K3SbS3 [P2_13] by an optimally tuned hybrid (PBE-based) -> optimally tuned short-range exact-exchange fraction 35.7 %, quadratic spread of the Wannier function used to tune the functional 4.79 Å²
Ca2GaSbO6 [P2_1/c] by an optimally tuned hybrid (PBE-based) -> optimally tuned short-range exact-exchange fraction 26.9 %, quadratic spread of the Wannier function used to tune the functional 0.98 Å²
TlSbO4 [P2_1/c] by an optimally tuned hybrid (PBE-based) -> optimally tuned short-range exact-exchange fraction 19.4 %, quadratic spread of the Wannier function used to tune the functional 0.94 Å²
InTeI [Pmn2_1] by an optimally tuned hybrid (PBE-based) -> optimally tuned short-range exact-exchange fraction 43.3 %, quadratic spread of the Wannier function used to tune the functional 2.46 Å²
NaInSnTeSe6 [C2] by an optimally tuned hybrid (PBE-based) -> optimally tuned short-range exact-exchange fraction 22.2 %, quadratic spread of the Wannier function used to tune the functional 5.19 Å²
Al39AsP40 [Cm] by an optimally tuned hybrid (PBE-based) -> optimally tuned short-range exact-exchange fraction 26.2 %, quadratic spread of the Wannier function used to tune the functional 3.21 Å²
Li4GeSe4 [Pnma] by an optimally tuned hybrid (PBE-based) -> optimally tuned short-range exact-exchange fraction 38.8 %, quadratic spread of the Wannier function used to tune the functional 2.18 Å²
GeSiS4 [I-4] by an optimally tuned hybrid (PBE-based) -> optimally tuned short-range exact-exchange fraction 30.7 %, quadratic spread of the Wannier function used to tune the functional 1.90 Å²
CuZn2GaTe4 [I-4] by an optimally tuned hybrid (PBE-based) -> optimally tuned short-range exact-exchange fraction 29.5 %, quadratic spread of the Wannier function used to tune the functional 7.99 Å²
GeSCl2 [Pna2_1] by an optimally tuned hybrid (PBE-based) -> optimally tuned short-range exact-exchange fraction 32.0 %, quadratic spread of the Wannier function used to tune the functional 1.74 Å²
alpha-LiGaO2 [R-3m] by an optimally tuned hybrid (PBE-based) -> optimally tuned short-range exact-exchange fraction 27.3 %, quadratic spread of the Wannier function used to tune the functional 1.17 Å²
BaPdO3 [P6_3/mmc] by an optimally tuned hybrid (PBE-based) -> optimally tuned short-range exact-exchange fraction 20.8 %, quadratic spread of the Wannier function used to tune the functional 1.41 Å²
γ-CuI [F-43m] by an optimally tuned hybrid (PBE-based) -> optimally tuned short-range exact-exchange fraction 28.5 %, quadratic spread of the Wannier function used to tune the functional 2.85 Å²
CsSi3BP4 [P2_1/m] by an optimally tuned hybrid (PBE-based) -> optimally tuned short-range exact-exchange fraction 21.2 %, quadratic spread of the Wannier function used to tune the functional 2.85 Å²
paracostibite (CoSbS) by an optimally tuned hybrid (PBE-based) -> optimally tuned short-range exact-exchange fraction 8.4 %, quadratic spread of the Wannier function used to tune the functional 4.67 Å²
ordered Ga0.5Al0.5Te [Cmc2_1] by an optimally tuned hybrid (PBE-based) -> optimally tuned short-range exact-exchange fraction 32.1 %, quadratic spread of the Wannier function used to tune the functional 3.34 Å²
ordered As4Se0.5S2.5 [P1] by an optimally tuned hybrid (PBE-based) -> optimally tuned short-range exact-exchange fraction 30.3 %, quadratic spread of the Wannier function used to tune the functional 4.34 Å²
alpha-Ga2O3 [R-3c] by an optimally tuned hybrid (PBE-based) -> optimally tuned short-range exact-exchange fraction 25.2 %, quadratic spread of the Wannier function used to tune the functional 1.19 Å²
Li3Ti3Ta5Ir8Si8 [Pmm2] by an optimally tuned hybrid (PBE-based) -> optimally tuned short-range exact-exchange fraction 9.1 %, quadratic spread of the Wannier function used to tune the functional 2.57 Å²
Al2SbAs [P-4m2] by an optimally tuned hybrid (PBE-based) -> optimally tuned short-range exact-exchange fraction 30.4 %, quadratic spread of the Wannier function used to tune the functional 3.65 Å²
KBaNbS4 [Pnma] by an optimally tuned hybrid (PBE-based) -> optimally tuned short-range exact-exchange fraction 27.7 %, quadratic spread of the Wannier function used to tune the functional 2.28 Å²
Ca17PbO18 [P4/mmm] by an optimally tuned hybrid (PBE-based) -> optimally tuned short-range exact-exchange fraction 21.3 %, quadratic spread of the Wannier function used to tune the functional 2.61 Å²
K2VSbSeS4 [Pnma] by an optimally tuned hybrid (PBE-based) -> optimally tuned short-range exact-exchange fraction 36.0 %, quadratic spread of the Wannier function used to tune the functional 2.49 Å²
LiZn2AlS4 [Pmn2_1] by an optimally tuned hybrid (PBE-based) -> optimally tuned short-range exact-exchange fraction 36.1 %, quadratic spread of the Wannier function used to tune the functional 2.04 Å²
CuSi2P3 [Cc] by an optimally tuned hybrid (PBE-based) -> optimally tuned short-range exact-exchange fraction 21.6 %, quadratic spread of the Wannier function used to tune the functional 2.94 Å²
Al7Sb2Te8 [C2] by an optimally tuned hybrid (PBE-based) -> optimally tuned short-range exact-exchange fraction 37.0 %, quadratic spread of the Wannier function used to tune the functional 3.06 Å²
monoclinic perovskite BiScO3 by an optimally tuned hybrid (PBE-based) -> optimally tuned short-range exact-exchange fraction 20.9 %, quadratic spread of the Wannier function used to tune the functional 1.50 Å²
LiZn2BS4 [Pmc2_1] by an optimally tuned hybrid (PBE-based) -> optimally tuned short-range exact-exchange fraction 33.0 %, quadratic spread of the Wannier function used to tune the functional 1.90 Å²
CaMg2Zr3N6 [P-3m1] by an optimally tuned hybrid (PBE-based) -> optimally tuned short-range exact-exchange fraction 16.3 %, quadratic spread of the Wannier function used to tune the functional 2.02 Å²
NaCdP [Pnma] by an optimally tuned hybrid (PBE-based) -> optimally tuned short-range exact-exchange fraction 19.5 %, quadratic spread of the Wannier function used to tune the functional 3.88 Å²
MgZnAl4O8 [Pmma] by an optimally tuned hybrid (PBE-based) -> optimally tuned short-range exact-exchange fraction 36.0 %, quadratic spread of the Wannier function used to tune the functional 0.86 Å²
Na2Mo3O10 [C2/c] by an optimally tuned hybrid (PBE-based) -> optimally tuned short-range exact-exchange fraction 21.6 %, quadratic spread of the Wannier function used to tune the functional 1.05 Å²